With ωB97M-V//ωB97X-D3(BJ), we obtain for the gas-phase dissociation RhCp(N2)⁺ → Rh(N2) + Cp⁺ (remark: not checked against measurements) a dissociation energy at 0 K of 4.87 eV.
With HSE06 ΔSCF on r2SCAN+rVV10 geometries, we obtain for a surface Si atom (bonded to 4 O, and to O of the adsorbate; 1.5 Å below the adsorbate-free surface's top heavy atom) beside intact adsorbed SiMe3(OEt) on dehydrated a-SiO2 (strained, exposed Si sites, 1.4 free OH nm⁻²) (adsorbed at a surface density of 0.69 × 10¹⁴ per cm²) (remark: its lab check passed, but had no case like this; one small patch, and a learned potential made the glass; the surface is metastable, as it has a lower form) a core-level Si 2p3/2 binding energy (from the vacuum level of the adsorbate-free surface, calibrated to one measured line) of 109.40 eV and a core-level Si 2p3/2 binding-energy shift (relative to the substrate's own line) of 0.55 eV.